First-principles data

Task: estimate the DFT (r2SCAN) result for γ′-TaCo3 (-3% uniaxial strain parallel to [111]) (remark: doubtful).
Answer: strain energy 16.12 meV/atom

Task: estimate the BEEF-vdW result for stannite Cu2CdSnSe4 (under uniaxial strain of -3% in the [100] direction, other dimensions fixed).
Answer: strain energy 4.951 meV/atom and uniaxial tensile stress (negative in compression) -1.991 GPa

Task: estimate the rev-vdW-DF2 result for CrF6 (R-3, #148) (-0.75% biaxial strain parallel to (11-20)).
Answer: strain energy 0.522 meV/atom and ⟨σ∥⟩ (tension positive) -0.228 GPa

Task: estimate the PET-OMAD-S (machine-learned potential) result for Ta2WGe2 (P4/mbm, #127) (ε_biax = +3% in the (001) plane, all other strains zero).
Answer: strain energy 39.45 meV/atom and ⟨σ∥⟩ (tension positive) 12.32 GPa